Relaxed structures from a DFT study of S on O's site next to a vacancy of Ga in Ga2O3 (C2/m)

They can include metastable forms and reference structures, such as a clean host or a free molecule. Learned potentials proposed many of the starting structures, and made any amorphous part.

A periodic cell (Ga67O101S, charge +2, net moment 1 μB), relaxed in HSE06:
169
Lattice="-3.3507 -4.5598 -11.2842 -1.3888 -12.1593 5.641 -10.8679 6.0797 -5.6454" pbc="T T T"
Ga -13.54 1.339 -15.254
O -13 -4.554 -13.492
O -13.006 1.478 -13.502
O -12.967 -1.538 -13.406
Ga -10.161 -3.023 -12.931
Ga -10.13 0.016 -12.944
O -9.188 -4.558 -12.627
O -9.156 -1.508 -12.635
Ga -13.394 -6.065 -12.363
Ga -13.325 -3.056 -12.271
Ga -13.333 -0.017 -12.276
O -5.404 -4.537 -11.713
O -11.515 -6.088 -11.637
O -11.456 -3.055 -11.592
O -11.44 0.024 -11.623
O -13.595 -7.616 -10.933
O -7.439 -6.125 -10.901
O -13.551 -4.565 -10.929
O -7.423 -3.052 -10.937
O -13.504 -1.526 -10.856
Ga -5.563 -5.96 -10.428
Ga -11.703 -10.649 -10.267
Ga -11.728 -7.588 -10.25
Ga -11.653 -4.551 -10.234
Ga -5.557 -3.086 -10.203
Ga -11.641 -1.526 -10.2
Ga -11.642 1.527 -10.232
O -9.7 1.549 -9.972
Ga -8.838 -9.09 -9.894
O -9.794 -7.571 -9.892
O -9.74 -4.56 -9.864
O -9.728 -1.511 -9.89
O -3.805 -6.197 -9.842
Ga -8.773 -6.07 -9.592
Ga -8.748 -3.032 -9.616
Ga -8.774 0.016 -9.569
O -11.965 -12.122 -9.069
O -12.039 -9.127 -9.116
O -12.065 -6.061 -9.11
O -5.984 -4.624 -9.088
O -11.984 -3.052 -9.051
O -11.952 0.013 -9.082
O -11.96 3.042 -9.062
O -6.09 -7.713 -8.975
O -5.901 -1.598 -9.046
Ga -3.748 -7.613 -8.57
O -8.079 -8.844 -8.057
O -8.322 -12.152 -7.844
O -8.391 -6.142 -7.759
O -8.302 -3.024 -7.836
O -8.324 0.034 -7.809
S -6.686 -8.224 -7.692
Ga -5.326 -10.541 -7.369
Ga -5.436 -13.631 -7.309
Ga -11.663 -9.171 -7.348
Ga -11.683 -6.022 -7.342
Ga -5.381 -4.781 -7.338
Ga -11.539 -3.05 -7.281
Ga -5.431 -1.642 -7.268
Ga -11.484 -0.01 -7.33
Ga -11.52 3.049 -7.264
O -4.309 -9.03 -7.189
O -4.333 -6.26 -7.176
O -10.494 -10.583 -7.058
O -10.741 -7.598 -7.101
O -4.451 -12.11 -7.019
O -10.569 -4.594 -6.992
O -4.469 -3.182 -7.015
O -10.547 -1.539 -6.993
O -10.557 1.524 -6.991
O -10.575 4.588 -7.017
Ga -8.644 -13.72 -6.711
Ga -8.639 -4.496 -6.686
Ga -2.557 -3.1 -6.714
Ga -8.651 -1.481 -6.664
Ga -8.664 -10.776 -6.571
Ga -8.633 1.591 -6.636
Ga -9.065 -7.409 -6.489
O -6.782 -10.52 -6.079
O -6.778 -13.67 -5.999
O -12.917 -9.144 -6
O -12.953 -6.074 -6.013
O -6.764 -4.688 -6.021
O -6.777 -1.558 -5.986
O -6.735 1.446 -5.984
O -8.766 -8.996 -5.41
O -8.722 3.056 -5.407
O -2.675 -4.583 -5.28
O -8.816 -3.054 -5.268
O -2.705 -1.556 -5.285
O -8.833 0.011 -5.251
O -8.795 -12.157 -5.231
O -8.814 -6.082 -5.184
Ga -13.084 -7.613 -4.607
Ga -6.941 -2.972 -4.577
Ga -6.947 0.029 -4.572
Ga -7.035 3.051 -4.558
Ga -6.915 -12.283 -4.542
Ga -6.905 -9.287 -4.492
Ga -6.929 -5.93 -4.479
O -5.021 -9.183 -4.392
O -11.127 -7.561 -4.368
O -5.036 -6.09 -4.367
O -5.045 -15.321 -4.262
O -5.027 -12.227 -4.281
O -11.177 -4.503 -4.28
O -5.037 -3.049 -4.27
O -11.164 -1.436 -4.263
O -5.027 -0.009 -4.267
O -11.289 1.602 -4.204
Ga -4.069 -7.636 -4.062
Ga -4.061 -13.787 -3.987
Ga -4.023 -10.706 -4.003
Ga -10.164 -9.077 -3.999
Ga -4.037 -4.569 -4.031
Ga -10.186 -2.968 -3.98
Ga -4.044 -1.522 -3.996
Ga -10.173 0.14 -3.963
Ga -10.24 -6.018 -3.905
O -7.165 -7.621 -3.594
O -7.291 -10.744 -3.425
O -7.31 -4.481 -3.402
O -7.268 -1.498 -3.415
O -7.243 1.526 -3.409
O -9.609 -9.088 -2.291
O -3.648 -7.652 -2.273
O -3.589 -4.586 -2.26
O -3.596 -13.736 -2.213
O -3.608 -10.681 -2.225
O -9.718 -6.069 -2.177
O -9.726 -3.034 -2.207
O -3.589 -1.524 -2.214
O -3.585 1.521 -2.244
Ga -6.834 -7.624 -1.712
Ga -6.823 -10.723 -1.623
Ga -6.849 -4.544 -1.635
Ga -6.827 -1.513 -1.644
O -5.864 -9.161 -1.472
O -5.856 -6.08 -1.454
O -5.842 -12.254 -1.391
O -11.982 -4.524 -1.385
O -5.838 -3.044 -1.34
Ga -3.941 -6.139 -1.157
Ga -3.953 -12.205 -1.059
Ga -3.948 -9.153 -1.077
Ga -3.923 -3.058 -1.119
Ga -3.951 0.017 -1.103
Ga -10.037 -7.638 -0.998
Ga -10.083 -4.555 -1.027
O -2.037 -6.141 -0.462
O -2.049 -9.126 -0.373
O -8.113 -7.51 -0.399
O -2.063 -3.057 -0.355
O -8.171 -4.544 -0.347
O -4.121 -10.634 0.336
O -4.106 -7.601 0.317
O -4.064 -4.585 0.263
O -10.248 -6.104 0.371
Ga -2.162 -4.723 0.817
Ga -2.235 -10.629 1.033
Ga -2.209 -7.63 1.037
O -6.445 -9.094 1.343
O -6.401 -6.057 1.398
Ga -5.474 -10.619 1.625
Ga -5.428 -7.603 1.646
O -2.524 -12.159 2.178
O -2.568 -9.111 2.204
O -2.602 -6.075 2.159
Ga -2.059 -12.133 3.943

A periodic cell (Ga67O101S, charge +1), relaxed in HSE06:
169
Lattice="-3.3507 -4.5598 -11.2842 -1.3888 -12.1593 5.641 -10.8679 6.0797 -5.6454" pbc="T T T"
Ga -13.493 1.525 -15.266
O -13.056 -4.564 -13.481
O -13.054 -1.525 -13.507
O -13.064 1.528 -13.481
Ga -10.172 -3.005 -12.97
Ga -10.178 0.063 -12.946
O -9.201 -4.538 -12.655
O -9.2 -1.489 -12.668
Ga -13.406 -6.081 -12.352
Ga -13.432 -3.027 -12.355
Ga -13.405 -0.031 -12.347
O -5.377 -4.557 -11.672
O -11.526 -3.027 -11.678
O -11.495 -6.087 -11.565
O -11.527 0.009 -11.648
O -13.521 -7.615 -10.976
O -7.445 -6.066 -10.925
O -13.552 -4.586 -10.897
O -7.456 -3.056 -10.916
O -13.568 -1.53 -10.933
Ga -11.591 -7.741 -10.416
Ga -11.658 -4.449 -10.335
Ga -11.671 -10.657 -10.214
Ga -5.537 -6.071 -10.238
Ga -5.563 -3.038 -10.245
Ga -11.697 -1.518 -10.21
Ga -11.651 1.485 -10.245
O -9.766 -7.609 -9.891
O -3.619 -6.062 -9.931
O -9.806 -4.584 -9.908
O -9.786 -1.54 -9.922
O -9.768 1.5 -9.902
Ga -8.749 -9.144 -9.616
Ga -8.781 -6.084 -9.606
Ga -8.797 -3.056 -9.609
Ga -8.786 -0.026 -9.62
O -12.043 -12.158 -9.08
O -11.895 -9.094 -9.091
O -5.87 -7.582 -9.087
O -5.856 -4.548 -9.089
O -12.038 -3.07 -9.078
O -5.887 -1.526 -9.084
O -12.029 -0.012 -9.075
O -12.058 2.987 -9.047
O -12.314 -6.14 -8.891
O -14.214 -7.409 -7.993
O -8.201 -9.182 -7.878
O -8.286 -6.151 -7.862
O -8.267 -3.047 -7.867
O -8.295 -12.191 -7.847
O -8.332 -0.026 -7.845
S -12.677 -6.945 -7.693
Ga -5.452 -13.659 -7.278
Ga -5.445 -10.633 -7.306
Ga -11.116 -8.848 -7.281
Ga -5.487 -7.592 -7.294
Ga -5.418 -4.551 -7.305
Ga -11.505 -3.21 -7.289
Ga -5.483 -1.549 -7.311
Ga -11.556 -0.062 -7.304
Ga -11.559 3.001 -7.278
O -10.589 4.548 -7.067
O -4.445 -12.155 -6.982
O -10.533 -10.63 -7.022
O -4.459 -9.111 -7.02
O -4.445 -6.084 -7.022
O -10.518 -4.641 -7.001
O -4.38 -3.011 -7.048
O -10.596 -1.587 -7.024
O -10.584 1.479 -7.01
Ga -8.88 -7.653 -6.754
Ga -8.686 -13.676 -6.67
Ga -8.638 -10.661 -6.699
Ga -8.717 -4.61 -6.74
Ga -8.692 -1.56 -6.698
Ga -8.677 1.5 -6.697
Ga -2.516 -3.156 -6.564
O -12.966 -6.13 -6.452
O -6.773 -13.695 -5.979
O -6.762 -10.68 -5.997
O -12.9 -9.081 -5.994
O -6.798 -7.617 -5.995
O -6.782 -4.557 -6.038
O -6.78 -1.526 -5.998
O -6.794 1.525 -6.01
O -8.83 -12.194 -5.271
O -8.8 -9.189 -5.258
O -8.842 -6.122 -5.299
O -8.812 -3.013 -5.273
O -2.701 -1.471 -5.337
O -8.832 -0.005 -5.279
O -8.839 3.048 -5.298
O -2.706 -4.58 -5.25
Ga -6.97 -6.112 -4.65
Ga -6.96 -12.151 -4.59
Ga -6.947 -9.1 -4.617
Ga -6.954 -3.051 -4.623
Ga -6.958 -0.007 -4.604
Ga -6.957 3.048 -4.608
Ga -13.064 -7.728 -4.542
O -11.16 -7.629 -4.377
O -5.031 -12.15 -4.25
O -5.029 -9.11 -4.28
O -5.043 -6.076 -4.285
O -11.187 -4.534 -4.259
O -5.021 -3.036 -4.304
O -11.162 -1.512 -4.261
O -5.025 0.008 -4.3
O -11.152 1.524 -4.27
O -5.01 -15.185 -4.24
Ga -4.062 -13.662 -4.171
Ga -10.211 -6.08 -4.065
Ga -4.052 -10.616 -3.967
Ga -10.152 -9.143 -4
Ga -4.055 -7.586 -3.998
Ga -4.068 -4.567 -3.965
Ga -10.156 -3.027 -4.011
Ga -4.06 -1.516 -3.984
Ga -10.167 0.005 -3.982
Ga -10.17 3.047 -3.995
O -7.273 -4.571 -3.478
O -7.279 1.522 -3.454
O -7.274 -10.634 -3.445
O -7.283 -7.601 -3.43
O -7.266 -1.52 -3.428
O -9.768 -6.104 -2.268
O -3.714 -10.609 -2.165
O -9.733 -9.133 -2.218
O -3.575 -7.567 -2.226
O -3.598 -4.538 -2.203
O -9.706 -3.034 -2.226
O -3.582 -1.505 -2.219
O -3.578 1.519 -2.183
Ga -6.867 -10.6 -1.677
Ga -6.827 -7.588 -1.664
Ga -6.781 -4.568 -1.729
Ga -6.816 -1.506 -1.658
O -5.908 -12.164 -1.397
O -5.818 -6.08 -1.383
O -11.988 -4.558 -1.399
O -5.842 -3.031 -1.363
O -5.846 -9.109 -1.339
Ga -3.917 -9.045 -1.069
Ga -10.056 -7.609 -1.074
Ga -3.917 -6.056 -1.05
Ga -10.056 -4.595 -1.132
Ga -3.921 -3.025 -1.039
Ga -3.934 0.001 -1.026
Ga -4.147 -11.998 -0.892
O -8.151 -4.591 -0.456
O -8.179 -7.592 -0.372
O -2.036 -6.08 -0.366
O -2.037 -3.031 -0.355
O -2.049 -9.157 -0.35
O -10.206 -6.05 0.345
O -4.072 -10.646 0.447
O -4.081 -7.598 0.355
O -4.079 -4.548 0.354
Ga -2.191 -7.556 1.029
Ga -2.199 -10.5 1.138
Ga -2.196 -4.543 1.058
O -6.4 -6.092 1.346
O -6.429 -9.11 1.374
Ga -5.476 -10.624 1.713
Ga -5.417 -7.605 1.668
O -2.465 -12.17 2.089
O -2.577 -9.045 2.245
O -2.526 -6.068 2.2
Ga -2.092 -12.17 3.933

A periodic cell (Ga67O101S, net moment 1 μB), relaxed in HSE06:
169
Lattice="-3.3507 -4.5598 -11.2842 -1.3888 -12.1593 5.641 -10.8679 6.0797 -5.6454" pbc="T T T"
Ga -13.525 1.339 -15.258
O -12.934 -4.584 -13.501
O -12.989 1.493 -13.502
O -13.03 -1.519 -13.44
Ga -10.167 -3.033 -12.94
Ga -10.153 0.011 -12.943
O -9.192 -4.562 -12.651
O -9.175 -1.514 -12.646
Ga -13.404 -6.059 -12.36
Ga -13.3 -3.053 -12.319
Ga -13.355 -0.021 -12.305
O -5.407 -4.56 -11.682
O -11.504 -6.099 -11.634
O -11.467 -3.046 -11.605
O -11.463 0.019 -11.622
O -13.58 -7.614 -10.929
O -7.462 -6.091 -10.944
O -13.535 -4.582 -10.916
O -7.435 -3.046 -10.94
O -13.512 -1.515 -10.848
Ga -11.683 -10.64 -10.266
Ga -11.699 -7.589 -10.251
Ga -5.582 -6.056 -10.325
Ga -11.665 -4.552 -10.229
Ga -5.544 -3.104 -10.219
Ga -11.668 -1.511 -10.195
Ga -11.659 1.529 -10.232
O -9.73 1.542 -9.961
O -9.766 -7.587 -9.89
O -3.754 -6.168 -9.857
O -9.757 -4.539 -9.903
O -9.755 -1.506 -9.893
Ga -8.785 -9.101 -9.786
Ga -8.781 -6.055 -9.629
Ga -8.762 -3.021 -9.63
Ga -8.783 0.016 -9.585
O -5.816 -7.644 -9.192
O -11.965 -12.123 -9.076
O -12.013 -9.115 -9.104
O -12.022 -6.072 -9.088
O -5.994 -4.601 -9.08
O -11.997 -3.046 -9.053
O -5.884 -1.585 -9.079
O -11.974 0.024 -9.065
O -11.971 3.05 -9.076
Ga -3.889 -7.627 -8.565
O -8.342 -12.173 -7.852
O -8.22 -9.034 -7.922
O -8.468 -6.049 -7.812
O -8.324 -2.996 -7.849
O -8.324 0.037 -7.825
S -6.79 -8.313 -7.353
Ga -5.423 -13.612 -7.31
Ga -5.377 -10.482 -7.341
Ga -11.628 -9.149 -7.332
Ga -11.618 -6.037 -7.318
Ga -5.396 -4.765 -7.339
Ga -11.558 -3.026 -7.282
Ga -5.428 -1.63 -7.302
Ga -11.517 0.021 -7.3
Ga -11.514 3.064 -7.281
O -4.238 -9.075 -7.151
O -4.349 -6.225 -7.138
O -4.454 -12.081 -7.027
O -10.524 -10.603 -7.046
O -10.671 -7.601 -7.041
O -10.586 -4.556 -6.974
O -4.465 -3.166 -7.026
O -10.565 -1.514 -6.997
O -10.544 1.537 -7.024
O -10.557 4.601 -7.043
Ga -8.656 -13.722 -6.703
Ga -8.656 -4.481 -6.712
Ga -2.549 -3.095 -6.721
Ga -8.662 -1.466 -6.673
Ga -8.67 -10.757 -6.608
Ga -8.912 -7.442 -6.556
Ga -8.634 1.596 -6.648
O -6.774 -13.694 -6.016
O -6.782 -10.701 -5.989
O -12.911 -9.13 -6.006
O -12.934 -6.07 -6.016
O -6.779 -4.656 -6.019
O -6.773 -1.559 -6.012
O -6.733 1.443 -5.994
O -8.711 3.059 -5.419
O -8.832 -12.18 -5.256
O -8.79 -9.065 -5.344
O -2.679 -4.571 -5.282
O -8.821 -3.051 -5.276
O -2.701 -1.543 -5.292
O -8.823 -0.001 -5.265
O -8.801 -6.106 -5.201
Ga -6.911 -12.256 -4.6
Ga -13.083 -7.602 -4.603
Ga -6.937 -2.989 -4.606
Ga -6.946 0.023 -4.59
Ga -7.036 3.051 -4.563
Ga -6.947 -9.294 -4.51
Ga -6.948 -5.941 -4.488
O -5.045 -9.185 -4.386
O -5.054 -6.094 -4.368
O -5.027 -15.313 -4.264
O -5.014 -12.23 -4.272
O -11.144 -7.568 -4.336
O -11.166 -4.519 -4.277
O -5.035 -3.053 -4.291
O -11.153 -1.451 -4.263
O -5.029 -0.008 -4.287
O -11.237 1.562 -4.229
Ga -4.083 -7.639 -4.063
Ga -4.052 -13.783 -3.989
Ga -4.03 -10.7 -4.012
Ga -10.175 -9.089 -4.001
Ga -4.046 -4.578 -4.038
Ga -10.182 -2.98 -3.98
Ga -4.049 -1.524 -4.011
Ga -10.161 0.127 -3.959
Ga -10.221 -6.039 -3.922
O -7.173 -7.625 -3.58
O -7.296 -10.749 -3.411
O -7.305 -4.486 -3.402
O -7.257 -1.51 -3.439
O -7.248 1.52 -3.421
O -9.612 -9.086 -2.292
O -3.653 -7.641 -2.269
O -3.611 -4.593 -2.268
O -3.584 -13.728 -2.215
O -3.61 -10.668 -2.228
O -9.699 -6.066 -2.188
O -9.726 -3.036 -2.205
O -3.599 -1.519 -2.239
O -3.597 1.51 -2.237
Ga -6.827 -7.624 -1.715
Ga -6.833 -1.515 -1.661
Ga -6.816 -10.723 -1.629
Ga -6.829 -4.545 -1.632
O -5.859 -9.161 -1.458
O -5.849 -6.085 -1.452
O -5.831 -12.251 -1.39
O -11.978 -4.52 -1.387
O -5.833 -3.036 -1.365
Ga -3.937 -12.198 -1.066
Ga -3.946 -9.14 -1.071
Ga -3.933 -6.121 -1.126
Ga -3.911 -3.054 -1.125
Ga -3.942 -0.006 -1.08
Ga -10.031 -7.633 -1.005
Ga -10.075 -4.557 -1.028
O -2.069 -3.051 -0.451
O -2.056 -9.114 -0.369
O -8.104 -7.51 -0.4
O -2.051 -6.108 -0.421
O -8.161 -4.541 -0.351
O -4.114 -10.636 0.341
O -4.112 -7.606 0.321
O -4.087 -4.576 0.273
O -10.225 -6.088 0.366
Ga -2.186 -4.631 0.925
Ga -2.226 -10.623 1.041
Ga -2.204 -7.594 1.053
O -6.448 -9.106 1.339
O -6.394 -6.056 1.392
Ga -5.469 -10.627 1.632
Ga -5.437 -7.608 1.642
O -2.53 -12.149 2.189
O -2.552 -9.105 2.201
O -2.617 -6.087 2.181
Ga -2.077 -12.13 3.969

A periodic cell (Ga67O101S, charge +1), relaxed in HSE06:
169
Lattice="-3.3507 -4.5598 -11.2842 -1.3888 -12.1593 5.641 -10.8679 6.0797 -5.6454" pbc="T T T"
Ga -13.555 1.503 -15.288
O -13.062 -4.558 -13.505
O -13.056 -1.519 -13.516
O -13.13 1.467 -13.509
Ga -10.173 -2.985 -12.959
Ga -10.413 0.049 -13.031
O -9.188 -4.513 -12.661
O -9.275 -1.391 -12.68
Ga -13.372 -6.073 -12.346
Ga -13.389 -3.037 -12.345
Ga -13.474 -0.034 -12.33
O -11.498 -6.073 -11.658
O -5.408 -4.535 -11.653
O -11.516 -3.041 -11.653
O -11.607 -0.061 -11.617
O -13.509 -7.651 -10.861
O -7.446 -6.074 -10.931
O -13.554 -4.573 -10.933
O -7.464 -3.001 -10.926
O -13.595 -1.536 -10.927
Ga -11.63 -7.517 -10.272
Ga -5.567 -6.08 -10.247
Ga -11.678 -4.552 -10.22
Ga -5.568 -3.027 -10.248
Ga -11.693 -1.545 -10.241
Ga -11.701 1.446 -10.233
O -9.76 1.488 -10.112
O -3.654 -6.098 -9.951
O -9.77 -7.603 -9.876
O -9.768 -4.569 -9.907
O -9.776 -1.528 -9.918
O -9.825 -10.649 -9.84
Ga -8.784 -0.01 -9.652
Ga -8.796 -9.136 -9.611
Ga -8.76 -6.075 -9.597
Ga -8.788 -3.045 -9.607
O -12.101 -12.236 -9.181
O -11.935 3.041 -9.176
O -5.897 -7.607 -9.096
O -12.022 -6.086 -9.073
O -5.893 -4.552 -9.098
O -12.035 -3.042 -9.074
O -5.896 -1.512 -9.082
O -12.039 -0.022 -9.067
O -12.001 -9.357 -8.771
O -8.213 -6.038 -7.854
O -8.343 0.002 -7.879
O -8.442 -12.084 -7.825
O -8.301 -9.146 -7.849
O -8.314 -3.032 -7.839
Ga -5.443 -13.675 -7.294
Ga -5.333 -10.646 -7.321
S -11.557 -9.771 -7.309
Ga -5.471 -7.611 -7.312
Ga -11.509 -6.136 -7.287
Ga -5.475 -4.561 -7.316
Ga -11.561 -3.049 -7.297
Ga -5.437 -1.518 -7.305
Ga -11.574 -0.012 -7.293
Ga -11.575 3.04 -7.349
O -10.591 1.518 -7.078
O -4.404 -12.187 -7.001
O -4.424 -9.098 -7.027
O -10.468 -7.506 -6.962
O -4.493 -6.086 -7.015
O -10.571 -4.549 -7.016
O -4.469 -3.048 -7.025
O -10.581 -1.522 -7.008
O -10.592 4.564 -7.048
Ga -8.732 -13.634 -6.676
Ga -8.424 -10.597 -6.651
Ga -8.681 -7.569 -6.716
Ga -8.669 -4.555 -6.676
Ga -2.57 -3.078 -6.744
Ga -8.668 -1.517 -6.691
Ga -8.676 1.514 -6.728
O -12.726 -9.342 -6.305
O -6.796 -13.65 -6.014
O -6.657 -10.657 -5.994
O -6.795 -7.619 -6.002
O -12.897 -6.084 -5.992
O -6.769 -4.536 -5.979
O -6.775 -1.504 -6.011
O -6.77 1.512 -6.036
O -8.822 -12.111 -5.305
O -8.794 -9.189 -5.293
O -2.687 -4.523 -5.287
O -8.822 -3.025 -5.263
O -2.613 -1.594 -5.293
O -8.826 0.005 -5.304
O -8.846 3.017 -5.343
O -8.787 -6.028 -5.242
Ga -6.943 2.985 -4.652
Ga -6.9 -12.171 -4.583
Ga -6.912 -9.102 -4.569
Ga -6.937 -6.056 -4.583
Ga -6.937 -3.036 -4.586
Ga -6.925 -0.013 -4.613
Ga -13.041 -7.495 -4.549
O -5.038 -15.198 -4.28
O -4.996 -12.173 -4.264
O -5.012 -9.124 -4.259
O -11.156 -7.581 -4.263
O -5.022 -6.072 -4.265
O -5.017 -3.023 -4.276
O -11.154 -1.525 -4.253
O -4.997 -0.009 -4.292
O -11.155 1.512 -4.298
O -11.162 -4.55 -4.249
Ga -10.199 -9.134 -4.067
Ga -4.029 -13.696 -3.971
Ga -4.019 -10.644 -3.98
Ga -4.043 -7.597 -3.967
Ga -10.15 -6.063 -3.989
Ga -4.046 -4.546 -3.983
Ga -10.156 -3.04 -3.961
Ga -3.999 -1.523 -4.005
Ga -10.159 -0.002 -4.002
Ga -10.167 3.032 -4.013
O -7.269 1.504 -3.456
O -7.241 -10.648 -3.443
O -7.268 -7.591 -3.437
O -7.259 -4.543 -3.397
O -7.273 -1.51 -3.44
O -9.75 -9.142 -2.28
O -3.583 -13.711 -2.198
O -3.57 -10.641 -2.204
O -3.595 -7.589 -2.19
O -9.709 -6.07 -2.198
O -3.587 -4.548 -2.207
O -9.684 -3.057 -2.178
O -3.576 -1.502 -2.218
O -3.638 1.576 -2.198
Ga -6.791 -10.652 -1.668
Ga -6.803 -7.6 -1.672
Ga -6.798 -1.485 -1.676
Ga -6.824 -4.543 -1.621
O -5.807 -12.175 -1.37
O -5.825 -9.121 -1.373
O -11.965 -4.548 -1.356
O -5.849 -6.071 -1.326
O -5.841 -3.018 -1.346
Ga -3.888 -12.169 -1.064
Ga -10.065 -7.629 -1.112
Ga -3.927 -3.024 -1.05
Ga -3.932 0.027 -1.059
Ga -3.92 -9.12 -1.043
Ga -3.93 -6.069 -1.037
Ga -10.062 -4.566 -1.02
O -2.04 -9.108 -0.352
O -8.177 -7.617 -0.413
O -2.045 -6.078 -0.352
O -2.042 -3.04 -0.395
O -8.143 -4.563 -0.249
O -4.08 -10.641 0.362
O -4.097 -7.59 0.381
O -10.222 -6.068 0.364
O -4.104 -4.566 0.371
Ga -2.199 -10.605 1.046
Ga -8.349 -6.167 0.985
Ga -2.204 -4.563 1.042
Ga -2.2 -7.593 1.054
O -6.423 -9.12 1.354
Ga -5.426 -10.633 1.654
Ga -5.449 -7.6 1.654
O -2.572 -12.111 2.233
O -2.561 -9.101 2.22
O -2.529 -6.082 2.219
Ga -2.088 -12.141 4.002

A periodic cell (Ga67O101S, net moment 1 μB), relaxed in HSE06:
169
Lattice="-3.3507 -4.5598 -11.2842 -1.3888 -12.1593 5.641 -10.8679 6.0797 -5.6454" pbc="T T T"
Ga -13.536 1.509 -15.263
O -13.069 -4.56 -13.499
O -13.065 -1.517 -13.501
O -13.087 1.489 -13.492
Ga -10.181 -2.992 -12.956
Ga -10.382 0.046 -13.03
O -9.192 -4.516 -12.653
O -9.261 -1.414 -12.686
Ga -13.377 -6.075 -12.342
Ga -13.393 -3.033 -12.337
Ga -13.465 -0.011 -12.309
O -11.498 -6.074 -11.663
O -5.399 -4.544 -11.657
O -11.519 -3.045 -11.65
O -11.593 -0.055 -11.633
O -13.504 -7.657 -10.853
O -7.442 -6.071 -10.915
O -13.557 -4.58 -10.926
O -7.457 -3.01 -10.923
O -13.595 -1.549 -10.919
Ga -11.613 -7.516 -10.289
Ga -5.559 -6.081 -10.231
Ga -11.678 -4.544 -10.216
Ga -5.553 -3.035 -10.248
Ga -11.691 -1.512 -10.244
Ga -11.736 1.546 -10.244
O -9.762 1.503 -10.098
O -9.755 -7.605 -9.886
O -3.644 -6.091 -9.923
O -9.765 -4.568 -9.907
O -9.771 -1.528 -9.924
Ga -8.798 0.002 -9.656
Ga -8.785 -9.142 -9.618
Ga -8.759 -6.074 -9.59
Ga -8.786 -3.042 -9.609
O -12.095 -12.245 -9.182
O -5.894 -7.612 -9.084
O -12.006 -6.091 -9.083
O -5.879 -4.549 -9.088
O -12.025 -3.03 -9.077
O -5.887 -1.519 -9.08
O -12.014 0.008 -9.083
O -12.048 3.041 -9.036
O -11.816 -9.405 -8.808
O -8.248 -9.136 -7.869
O -8.201 -6.033 -7.853
O -8.343 0.001 -7.882
O -8.411 -12.102 -7.837
O -8.316 -3.033 -7.841
S -11.268 -9.874 -7.393
Ga -5.442 -13.691 -7.302
Ga -5.345 -10.656 -7.321
Ga -5.466 -7.613 -7.306
Ga -11.519 -6.152 -7.286
Ga -5.446 -4.552 -7.302
Ga -11.555 -3.053 -7.3
Ga -5.417 -1.527 -7.3
Ga -11.57 -0.006 -7.311
Ga -11.567 3.04 -7.287
O -4.41 -12.196 -7.002
O -4.432 -9.11 -7.018
O -10.449 -7.51 -6.987
O -4.488 -6.092 -7.016
O -10.568 -4.558 -7.025
O -4.434 -3.046 -7.014
O -10.579 -1.521 -7.013
O -10.58 1.512 -7.036
O -10.578 4.563 -6.997
Ga -8.726 -13.642 -6.679
Ga -8.451 -10.596 -6.677
Ga -8.668 -7.569 -6.722
Ga -8.669 -4.558 -6.677
Ga -2.498 -3.053 -6.691
Ga -8.666 -1.517 -6.697
Ga -8.674 1.513 -6.727
O -6.794 -13.659 -6.016
O -6.675 -10.664 -6.004
O -6.793 -7.619 -5.999
O -12.9 -6.073 -6.007
O -6.765 -4.535 -5.981
O -6.773 -1.51 -6.013
O -6.777 1.514 -6.033
O -13.007 -9.152 -5.898
O -8.831 -12.119 -5.313
O -8.793 -9.189 -5.307
O -2.767 -4.613 -5.265
O -8.824 -3.029 -5.266
O -2.723 -1.485 -5.276
O -8.825 -0.004 -5.3
O -8.844 3.016 -5.333
O -8.793 -6.03 -5.241
Ga -6.91 -12.176 -4.588
Ga -6.921 -9.11 -4.58
Ga -13.062 -7.631 -4.631
Ga -6.952 -6.064 -4.58
Ga -6.942 -3.04 -4.59
Ga -6.94 -0.015 -4.608
Ga -6.947 2.978 -4.643
O -5.027 -15.199 -4.283
O -5.003 -12.174 -4.275
O -5.022 -9.129 -4.26
O -11.153 -4.557 -4.252
O -11.145 -1.532 -4.253
O -5.036 0.005 -4.266
O -11.152 1.514 -4.282
O -11.156 -7.595 -4.24
O -5.055 -6.094 -4.244
O -5.04 -3.027 -4.247
Ga -10.192 -9.133 -4.068
Ga -4.03 -13.692 -3.961
Ga -4.027 -10.648 -3.976
Ga -4.047 -7.603 -3.969
Ga -10.163 -6.08 -3.984
Ga -4.078 -4.562 -3.964
Ga -10.153 -3.05 -3.958
Ga -4.037 -1.512 -3.978
Ga -10.16 -0.004 -3.998
Ga -10.16 3.035 -3.997
O -7.255 -10.65 -3.451
O -7.293 -7.605 -3.44
O -7.275 -4.546 -3.398
O -7.288 -1.515 -3.436
O -7.293 1.501 -3.449
O -9.74 -9.146 -2.275
O -3.579 -13.689 -2.2
O -3.581 -10.643 -2.202
O -3.592 -7.596 -2.194
O -9.707 -6.073 -2.193
O -3.612 -4.556 -2.191
O -9.693 -3.061 -2.172
O -3.611 -1.502 -2.194
O -3.627 1.565 -2.197
Ga -6.807 -10.647 -1.674
Ga -6.805 -7.604 -1.682
Ga -6.796 -1.489 -1.677
Ga -6.82 -4.548 -1.628
O -5.826 -12.162 -1.38
O -5.829 -9.122 -1.377
O -11.968 -4.565 -1.362
O -5.847 -6.078 -1.348
O -5.845 -3.022 -1.338
Ga -10.061 -7.633 -1.109
Ga -3.907 -12.172 -1.039
Ga -3.915 -9.129 -1.043
Ga -3.925 -6.078 -1.036
Ga -10.066 -4.574 -1.011
Ga -3.925 -3.029 -1.039
Ga -3.931 0.024 -1.044
O -2.031 -9.116 -0.357
O -8.174 -7.622 -0.418
O -2.036 -6.082 -0.358
O -2.047 -3.04 -0.352
O -8.136 -4.561 -0.263
O -4.087 -10.629 0.365
O -4.082 -7.603 0.371
O -10.205 -6.059 0.382
O -4.094 -4.572 0.372
Ga -2.194 -10.659 1.041
Ga -2.186 -7.616 1.043
Ga -8.32 -6.183 0.971
Ga -2.2 -4.568 1.049
O -6.424 -9.128 1.356
O -6.424 -6.11 1.375
Ga -5.429 -7.62 1.647
Ga -5.428 -10.641 1.656
O -2.544 -12.17 2.2
O -2.548 -9.125 2.21
O -2.518 -6.1 2.211
Ga -2.09 -12.164 3.969
